Simulation summary

fcc ruthenium metal; PBEsol; density of states N(E) averaged over approximately EF ± 0.2 eV 1.050 states/eV per atom; arithmetic mean of the Voigt and Reuss shear moduli 200.0 GPa; E_VRH 502.2 GPa; energy relative to hcp 129.2 meV per atom; Voigt-Reuss-Hill Poisson ratio ν_VRH 0.255; aggregate compressional wave velocity VP 6.963 km s⁻¹ [measured: Ru (P63/mmc): Young's modulus 414 GPa (annealed), longitudinal speed of sound 6530 m/s; Ru (hcp, P63/mmc): shear modulus 173 GPa (298 K, annealed), Poisson's ratio 0.25]
N₅Nb₂Ti₂V (I4mm), (100) plane strained biaxially by -2%; BLYP; density of states N(E) averaged over approximately EF ± 0.2 eV 0.568 states/eV per atom; average in-plane stress (σxx + σyy)/2 (tensile > 0) -9.241 GPa
HfO₆V₂ (C222); vdW-DF-C09; density of states N(E) averaged over approximately EF ± 0.2 eV 0.253 states/eV per atom; degree of spin polarisation around EF 90.55 %; maximum atom-resolved spin moment 0.919 μ_B
BiO₆RuTi₂ (R3), at a pressure of 5 GPa; WC; density of states N(E) averaged over approximately EF ± 0.2 eV 0.312 states/eV per atom
Ti2PdNiSi4 (Pm), +3.6% uniaxial strain along [001]; r2SCAN; density of states N(E) averaged over approximately EF ± 0.2 eV 0.457 states/eV per atom
AgCu2Sn (Fm-3m), +4.5% biaxial strain in the (111) plane, other dimensions held; PBE+D3(BJ); density of states N(E) averaged over approximately EF ± 0.2 eV 0.252 states/eV per atom; average Fermi velocity 10.37 10⁵ m/s
Pb2TiRuO6 (P4/mmm); PBEsol; density of states N(E) averaged over approximately EF ± 0.2 eV 0.369 states/eV per atom
CGeSnTa (P3m1), at a pressure of 6 GPa; PBEsol; density of states N(E) averaged over approximately EF ± 0.2 eV 0.636 states/eV per atom
molybdenum(IV) telluride, two-dimensional (2D) nanosheet, +0.8% equibiaxial in-plane strain; PBEsol; density of states N(E) averaged over approximately EF ± 0.2 eV 0.242 states/eV per atom; strain energy per atom 1.591 meV per atom; mean in-plane 2D stress (positive = tensile) 0.993 N/m
copper gallium disulfide (P3m1); WC (remark: doubtful); density of states N(E) averaged over approximately EF ± 0.2 eV 0.084 states/eV per atom
AsNiSe (Immm), in the NiAsTe lattice; vdW-DF-C09; density of states N(E) averaged over approximately EF ± 0.2 eV 0.792 states/eV per atom
SeTeTi, two-dimensional (2D) nanosheet, -1% uniaxial strain along the shortest lattice vector; PBE; density of states N(E) averaged over approximately EF ± 0.2 eV 0.431 states/eV per atom; strain energy per atom 0.847 meV per atom; σ2D (uniaxial, tensile positive) -0.518 N/m